Computed values

Compound & Case & Functional & Remark & Bader partial charge on the aluminum atom [e] & Total Bader charge of the ligands [e] & Outward relaxation of the Al atom [Å] & Bond length from the Al atom to its nearest bonded surface atom [Å] & no. of Al-surface bonds left \\
\hline
amorphous-phase Al2O3, θ(F) = 7.2 nm⁻² & top Al atom (originally bonded to 2 O and 2 F) carrying 2 PMe3, 1.11 nm² cell & r2SCAN+rVV10 & a state may be metastable; crowded by its periodic images; one patch of a glass that a learned potential made; the surface is metastable, as it has a lower form & 2.50 & 0.20 & 0.29 & 1.79 & 2 \\